DD-RSH-CAM run on cubic ZnTe, -1.5% biaxial strain in the (001) plane finished: calculated E_g (direct) = 2.640 eV [measured: unstrained ZnTe (sphalerite, F-43m): band gap = 2.25 eV (at Γ)]
HSE06 run on Ge2N2O (Cmc2_1), +3% uniaxial strain along [010], other dimensions held finished: calculated E_g (direct) = 4.340 eV
r2SCANh run on 2H-Si0.5Ge0.5 finished: calculated E_g (direct) = 1.274 eV
optB88-vdW run on Sr2AuAs (Fm-3m), on the lattice of Ca2AuAs finished: calculated E_g (direct) = 0.803 eV
DD-r2SCANH run on orthorhombic PbCl2, at 8 GPa finished: calculated E_g (direct) = 5.332 eV [measured: PbCl2 (orthorhombic, Pnma) at ambient pressure: band gap = 4.86 eV (5 K, from n=1 and n=2 excitons, assumed hydrogenic, exciton series)]
HSE06 run on CdO2 (Pa-3), on the lattice of MgO2 finished: calculated E_g (direct) = 4.051 eV
HSE06 run on Na2HgBr3Cl (Cm) finished: calculated E_g (direct) = 3.599 eV, hole effective mass m_h* harmonically averaged over directions = 1.305 m₀
WC run on CsZnAs (P6_3/mmc) finished: calculated E_g (direct) = 0.347 eV
HSE06 run on SrO2 (Cmcm) finished: calculated E_g (direct) = 4.792 eV
DD-RSH-CAM run on Ba3Bi2 (P-3m1) finished: calculated E_g (direct) = 0.824 eV
HSE06 run on AlSb (F-43m), +0.75% biaxial strain in the (110) plane finished: calculated E_g (direct) = 2.087 eV [measured: unstrained AlSb (F-43m): smallest direct gap = 2.3 eV (300 K)]
r2SCANh run on AlTe (R-3m), -1.5% biaxial strain in the (0001) plane finished: calculated E_g (direct) = 2.917 eV